With LAK ΔSCF on r2SCAN geometries, we obtain for an O atom (neighbours In at 2.13 Å (which has 6 O), In at 2.25 Å (5 O), In at 2.28 Å (6 O), In at 2.30 Å (6 O)) in amorphous In-Ga-Zn oxide (In:Ga:Zn = 5:1:3) (defect-free, quenched sample 2) (remark: not checked against measurements; a learned potential made the glass) an O 1s XPS binding energy shift vs. the mean over O atoms in the defect-free film of -0.59 eV. Calculations on iPrOH adsorbed on fluorinated α-Al2O3(0001), with 15.3 bridging F per nm² (molecular adsorbate, areal density 0.73 nm⁻²) with r2SCAN+rVV10 yield a net QTAIM charge of the adsorbate of 0.03 e and a change in vacuum level on adsorption of -0.36 eV. Calculations on ruthenium monoaluminide in Pm-3m, No. 221 (under uniaxial tension along [111], all other stress components relaxed) with r²SCAN (remark: run without spin, though a magnetic state lies lower at the highest stress) yield a length of the most stretched Ru–Al bond at 0% tensile strain of 2.582 Å, a length of the most stretched Ru–Al bond at 1% tensile strain of 2.607 Å, a length of the most stretched Ru–Al bond at 2.5% tensile strain of 2.646 Å, a length of the most stretched Ru–Al bond at 5% tensile strain of 2.711 Å, a length of the most stretched Ru–Al bond at 7.5% tensile strain of 2.775 Å and a length of the most stretched Ru–Al bond at 10% tensile strain of 2.840 Å. Calculations on HfO2 in the tetragonal P42/nmc structure with Pb replacing 9.38% of the cations, charge-balanced by vacancies on 4.69% of the O sites (σ = 0, single SQS configuration, Hf29Pb3O61) with HSE06 on r2SCAN+rVV10 geometries (remark: not checked against measurements; the tetragonal cell is distorted, and is tetragonal only on average) yield a highest occupied level relative to that of the polar Pca2_1 phase, aligned at the anions of 0.26 eV and an anion-aligned conduction band edge, with the polar Pca21 phase's conduction band edge as zero of 0.52 eV. With ωB97M-V/SMD//B3LYP-D4 with 12 explicit outer waters, we obtain for the solution-phase equilibrium C5H8NO2⁻ + [Co(H2O)6]²⁺ ⇌ [Co(C5H8NO2)(H2O)4]⁺ + 2 H2O (solvent: water) (ligand, in any protonation state: L-prolinate) (remark: this method missed its lab check; the method's mean absolute error on like measurements is 1.8 log units) a log K for binding at 25 °C of 9.2 and a standard Gibbs free energy of reaction at 25 °C of -52.4 kJ mol⁻¹. With r²SCAN, we obtain for an O interstitial in monoclinic hafnium dioxide in P21/c, No. 14 (total magnetization (μB): 1 for q = +1, 0 for q = 0) (remark: such values missed their lab check) an E_rel (q = 0, from the q = +1 geometry) of 1.61 eV. Calculations on the reaction MoCl5 → MoCl4* + Cl* on bare TiN(100) slab (in-plane cell area 1.16 nm², pressure of the gas 10 Pa) with transition-state theory on r2SCAN+rVV10 (remark: this method missed its lab check on sticking probabilities; the product can fall back, so it assumes a further step that takes 1 s) yield a log10(net TOF / s⁻¹) at 150 °C, without competing reactions of 1.5, a log10(net TOF / s⁻¹) at 250 °C, without competing reactions of 2.2, a log10(net TOF / s⁻¹) at 350 °C, without competing reactions of 1.9 and a log10(net TOF / s⁻¹) at 450 °C, without competing reactions of 1.6. With r2SCAN ΔSCF on r2SCAN+rVV10 geometries, we obtain for a C atom (in C3H9Si; bonded to 3 H and Si, and to Mo of the surface; one of 2 alike) of the adsorbed product of the step SiMe3(NMe2) → SiMe3* + NMe2* on bare Mo(110) slab (adsorbed at an areal density of 0.89/nm²) (remark: its lab check passed, but had no case like this; the product may have lower forms) a binding energy of the C 1s photoemission line (zero at the Fermi level, calibrated using one measured line) of 284.01 eV. With HSE06, we obtain for free-standing InSe monolayer with Sn at the Se site (remark: a lower bound, as the guest's own compounds aren't counted; not checked against measurements) an E_form (neutral, In-rich, α-Sn reservoir) of 1.47 eV and an E_form (neutral, Se-rich, α-Sn reservoir) of 2.76 eV. Calculations on Cr hopping between interstitial positions in c-elemental silicon (path: the lowest for long-range travel, charge +1) with PBEsol yield a migration barrier of 0.81 eV. With ωB97M-V//ωB97X-D3(BJ), we obtain for gaseous Rh(chd)⁻ (triplet, anion of: (1,3-cyclohexadiene)rhodium) (remark: the singlet is spin-contaminated, so the true gap is probably about twice this) an Eel(S = 0) − Eel(S = 1) of 0.15 eV. With optB88-vdW//rev-vdW-DF2, we obtain for the reaction BCl2* → BCl* + Cl* on Ir(111) (remark: the same calculation in rev-vdW-DF2 missed its lab check) an Ea from the adsorbed reactant of 0.09 eV. With HSE06 on r2SCAN+rVV10 geometries, we obtain for CaZrO3 in its defect-pyrochlore form (cell relaxed at zero pressure) (remark: not checked against measurements; the defect-pyrochlore cell is probably only metastable; the defect-pyrochlore cell's phonons weren't tested) an energy relative to perovskite of 1717.0 meV per formula unit. Calculations on a vacuum-separated ZrO2 (111) slab containing 5 cation planes and constructed from the non-centrosymmetric orthorhombic structure (space group Pca2_1) (c-axis polarization, 6 H2O added to each side of the slab, in-plane cell area 46 Å²) with PBEsol on r2SCAN+rVV10 geometries (remark: not checked against measurements; some molecules are loosely bound and turn easily; sensitive to the arrangement of H) yield an electron potential energy in vacuum outside the positive polar surface minus that outside the negative one of -2.55 eV. Calculations on N in place of one Si atom in the top plane of the Mo/Si-terminated tetragonal MoSi2(110) surface (N relaxes off the site) with rev-vdW-DF2 yield a Δz of N from the topmost clean-surface atoms (positive outward) of 0.09 Å, a N displacement from the ideal lattice site of 1.14 Å, a N–Si nearest-neighbour distance of 1.74 Å, a N–Mo nearest-neighbour distance of 2.16 Å, a partial charge on N from Bader analysis of -1.65 e and a maximum host-atom displacement Δr_max of 0.33 Å. Calculations on hydroxylated rutile SnO2(110), with 4.7 terminal OH and 4.7 bridging OH per nm², after adsorbing 6.2 HCl per nm² (lateral cell area of 1.29 nm²) with r2SCAN+rVV10 (remark: sensitive to the slab's thickness) yield a Q_Bader (mean, before modification) of surface O that ends up bonded to 1 added H of -1.24 e and a post-modification mean Bader charge of surface O bound to 1 added H of -1.25 e.